Simulation summary

We ran r2SCAN+rVV10 on P4/nmm ZrSiSe(001) on Fm-3m HfO2(111) and found that its smallest cross-interface atomic separation is 3.08 Å and its interfacial dipole is 0.04 eV.
We ran r2SCAN+rVV10 on a rhombohedral Ni$_{3}$Se$_{2}$(10-11)/cubic ZnS(110) stack and found that its smallest cross-interface atomic separation is 2.27 Å and its interfacial dipole is -0.16 eV.
When a tetragonal FePt(001)/tetragonal MgGeAs$_{2}$(001) stack is calculated with r2SCAN+rVV10, the smallest cross-interface atomic separation is 2.36 Å and the interfacial dipole is -0.75 eV.
When a cubic CuAu$_{3}$(110)/cubic SrF$_{2}$(110) stack is calculated with r2SCAN+rVV10, the smallest cross-interface atomic separation is 2.09 Å and the interfacial dipole is 1.94 eV.
When I4/mmm La2BiO2(101) on Fm-3m CaF2(110) is calculated with r2SCAN+rVV10, the smallest cross-interface atomic separation is 2.19 Å and the interfacial dipole is 0.58 eV.
When a cubic BaMoO$_{3}$(100)/TaN(11-20) (P-62m) stack is calculated with r2SCAN+rVV10, the smallest cross-interface atomic separation is 2.01 Å.
We ran r2SCAN+rVV10 on an orthorhombic Ni$_{2}$Si(001)/monoclinic ZnWO$_{4}$(110) stack and found that its smallest cross-interface atomic separation is 1.75 Å and its interfacial dipole is -1.03 eV.
When a tetragonal MgGeP$_{2}$(001)/tetragonal AlGaAs$_{2}$(001) [zincblende (100)] stack is calculated with r2SCAN+rVV10, the smallest cross-interface atomic separation is 2.33 Å.
We ran r2SCAN+rVV10 on a cubic LaPd$_{3}$(100)/tetragonal MgGeAs$_{2}$(001) stack and found that its smallest cross-interface atomic separation is 2.40 Å and its interfacial dipole is -0.16 eV.
We ran r2SCAN+rVV10 on an orthorhombic Ti$_{9}$Se$_{2}$(010)/tetragonal Ba$_{4}$Sb$_{2}$O(001) stack and found that its smallest cross-interface atomic separation is 2.90 Å and its interfacial dipole is 1.39 eV.
We ran r2SCAN+rVV10 on Fm-3m NiSi2(110) on P-1 In4Sn3O12(100) and found that its smallest cross-interface atomic separation is 1.67 Å and its interfacial dipole is 0.01 eV.
When cubic nickel monoaluminide (110)/cubic thallium hexachloroplatinate (110) is calculated with r2SCAN+rVV10, the smallest cross-interface atomic separation is 2.33 Å and the interfacial dipole is -1.10 eV.
We ran r2SCAN+rVV10 on a hexagonal YSi$_{2}$(10-11)/trigonal SrMg$_{2}$As$_{2}$(0001) stack and found that its smallest cross-interface atomic separation is 2.69 Å and its interfacial dipole is 0.55 eV.
When P63/mmc Ti2AlC(0001) on P-3m1 BaMg2Bi2(0001) is calculated with r2SCAN+rVV10, the smallest cross-interface atomic separation is 2.91 Å and the interfacial dipole is 1.64 eV.
When a tetragonal TaP(103)/cubic Lu$_{2}$O$_{3}$(110) stack is calculated with r2SCAN+rVV10, the smallest cross-interface atomic separation is 2.03 Å and the interfacial dipole is 2.43 eV.
When P63/mmc ZrNi3(10-11) on Fm-3m BaSe(100) is calculated with r2SCAN+rVV10, the smallest cross-interface atomic separation is 2.35 Å and the interfacial dipole is 1.84 eV.